Simulation summary

otherwise H-passivated Ge(001)-2×1 surface, reaction PHC(CH3)3* → PH2* + CH2C(CH3)2(g) (β-hydride elimination; the group's β H atom goes to the P atom that bore the alkyl) at the two atoms of one dimer (Ge-PHC(CH3)3 and Ge-H), 2.56 nm² cell | r²SCAN+rVV10 (remark: its electronic state is in doubt) | H-P distance at the transition state (a bond that the reaction forms): 2.13 Å | C-H distance at the transition state (a bond that the reaction breaks): 1.17 Å | P-C distance at the transition state (a bond that the reaction breaks, shorter of two): 3.10 Å | P-C distance at the transition state (a bond that the reaction breaks, longer of two): 3.16 Å | lower bound on the transition state's imaginary frequency: 320 cm-1